Calculations on W3ReS8 [Pmm2] (+2.4% uniaxial strain along [001]) with GFN1-xTB (tight binding) (remark: doubtful: it relaxed to a cell whose proportions differ from the given one's by over 8%) yield a volume per atom of 17.4 Å³/atom.
With PET-OMat-S (machine-learned potential), we obtain for chalcopyrite MgSnAs2 [I-42d] a volume per atom of 28.6 Å³/atom.